DFT results

* elementary step Al(CH₃)₂Br* + * → Al(CH₃)₂* + Br* on W(110): RPBE//rev-vdW-DF2 (remark: no saddle was found on the path; a reactant or product has no intact minimum) energy of the highest point on the proposed path relative to the gas-phase reactant -1.27 eV